{"formula": "In2Al3As4P", "sg": "R3m", "xc": "DFT-PBEsol", "bulk modulus B0 [GPa]": 67}
{"formula": "Zn2Ge3O8", "sg": "C2/m", "xc": "MACE-MPA-0+D3(BJ) (machine-learned potential)", "bulk modulus B0 [GPa]": 146}
{"formula": "RbZn2AlS4", "sg": "I-42m", "xc": "PET-MAD-S 1.6+D3(BJ) (machine-learned potential)", "bulk modulus B0 [GPa]": 51}
{"formula": "LuRu2P2", "sg": "I4/mmm", "xc": "DFT-r2SCAN", "bulk modulus B0 [GPa]": 189}